formula, space group, functional, result, measured
Li3Te2, "P6/mmm, No. 191", r2SCAN, ρ 3.96 g/cm3; energy above the lowest-energy combination of other phases 187 meV/atom; atomisation energy per atom 2.74 eV/atom; DOS at EF 0.09 per eV per atom, -
In2Te4Zn, "I-42m, No. 121", r²SCAN+rVV10, calculated Eg (direct) 1.10 eV, "In2Te4Zn (phase not stated): smallest direct gap = 1.9 eV (85 K, unpolarized, reflection)"